Compound	Space group	Method	Peak p-type power factor (PF) [μW/(cm K²)]
trigonal ordered Cs0.5K0.5AgTe	P-3m1, No. 164	a model fitted to full electron-phonon transport (PBEsol, on bands fitted to HSE06's, with spin-orbit coupling)	10
chalcopyrite CdGeP2	I-42d, No. 122	a model fitted to full electron-phonon transport (PBEsol, on bands fitted to HSE06's, with spin-orbit coupling)	15
ottemannite Sn2S3	Pnma	a model fitted to full electron-phonon transport (PBEsol, on bands fitted to HSE06's)	5.8